{"formula": "Ga1 Ir1 Zr1", "sg": "P6̄2m", "xc": "PBE", "volume per atom [Å³ per atom]": 17.4}
{"formula": "La1 Mg3 N3", "sg": "P6₃/m", "xc": "r2SCAN", "mass per unit volume [g/cm^3]": 3.83, "energy relative to the most stable decomposition products [meV atom⁻¹]": 137, "cohesion energy [eV per atom]": 4.30}
{"formula": "As2 Ca1 Zn2", "sg": "P3̄m1", "xc": "r2SCAN", "net magnetization [μ_B/atom]": 0.00}
{"formula": "Ge1 Li2 O3", "sg": "C2/m", "xc": "r²SCAN0", "calculated band gap [eV]": 8.05, "experiment": "Ge1 Li2 O3 (phase not stated): optical gap 6.0 eV (approximate value, photoluminescence)"}